First-principles data

LAK on r2SCAN geometries predicts that an O atom (bonded to 2 In and 1 Ga; 2.79 Å from the defect) at interstitial H (charge +1; as a hydroxyl; nearest metals In at 2.3 Å, Ga at 2.4 Å, In at 2.5 Å, Ga at 2.6 Å and Ga at 2.9 Å) in InGaZnO4 (amorphous) (remark: such values missed their lab check; a learned potential made the glass) has a ¹⁷O quadrupole coupling constant (C_Q) of 5.57 MHz.